Within CCSD(T)//ωB97X-D3(BJ), the gas-phase dissociative electron attachment e⁻ + SbCl2(OSiMe3) → SbCl2 + OSiMe3⁻ (remark: not checked against measurements) is found to have a thermochemical threshold at 0 K of 0.96 eV.
Sc(Mg) in MgZnSe2 [P-4m2] (chemically ordered alloy) was studied in DD-RSH-CAM (remark: less sure for a partly filled d or f shell; this method missed its lab check), where its E(+1/0) - E_VBM equals 3.29 eV and its E_CBM - E(+1/0) equals 0.46 eV.